{"compound": "In2Ga2TeSe2S", "space_group": "Pm", "method": "PBEsol+D3(BJ)", "remark": "doubtful: it includes the strain energy of another functional's geometry", "enthalpy of mixing ΔH_mix from the Pm end members In4TeSe2S and Ga4TeSe2S [meV per atom]": 14.12}